Calculated properties

r²SCAN run on Al2 Pt9 Zn1 [P4/mmm, No. 123] finished: states at the Fermi level = 0.75 per eV per atom
r²SCAN run on Al2 Mn1 Ti3 [Cmmm, No. 65] finished: magnetisation = 0.13 T, spin polarisation at Fermi level = 47 %
r²SCAN shifted to the HSE06 gap run on H6 K2 Li1 Mn1 [P-3m1, No. 164] finished: onset of direct absorption at 1 per μm = 2.93 eV, calculated onset above band gap = 0.14 eV, onset of direct absorption at 10 per μm = 5.89 eV, direct absorption at 589 nm = 0.00 per μm, efficiency of an ideal solar cell 0.5 μm thick by direct absorption = 3.2 %
r²SCAN run on LaNi2Al [R-3m] finished: volume = 18.4 Å³/atom
r²SCAN+rVV10 run on Bi3 Ca1 Sr1 [Pnna, No. 52] finished: plasma frequency = 2.74 eV, rms Fermi velocity = 6.16 ×10⁵ m/s, resistivity times mean free path = 42.6 ×10⁻¹⁶ Ω m², lowest plasma frequency = 1.75 eV, highest plasma frequency = 3.26 eV, resistivity times mean free path along best axis = 31.0 ×10⁻¹⁶ Ω m²
r²SCAN+rVV10 run on In1 Se1 [Pnnm, No. 58] finished: distance to the next valence band = 0.52 eV
r²SCAN run on Cu1 Ir9 Nb2 [P4/mmm, No. 123] finished: states at Fermi level with spin-orbit coupling = 0.72 per eV per atom, cohesive energy with spin-orbit coupling = 6.57 eV/atom
r²SCAN run on Ca1 Co2 Ga1 [P6_3/mmc, No. 194] finished: plasma frequency = 4.69 eV, rms Fermi velocity = 6.71 ×10⁵ m/s, resistivity times mean free path = 16.7 ×10⁻¹⁶ Ω m², lowest plasma frequency = 1.04 eV, highest plasma frequency = 5.69 eV, resistivity times mean free path along best axis = 11.5 ×10⁻¹⁶ Ω m²